{"compound": "Ga₃Ti₄Y₄Ge", "space_group": "#107", "method": "PET-OMat-S (machine-learned potential)", "B0 [GPa]": 73}
{"compound": "MgSrO₂", "space_group": "#152", "system": "on the lattice of BaMgO2", "method": "SevenNet-0 (machine-learned potential)", "frequency of the lowest Γ-point optical mode (negative values denote imaginary frequencies) [cm-1]": 53.36}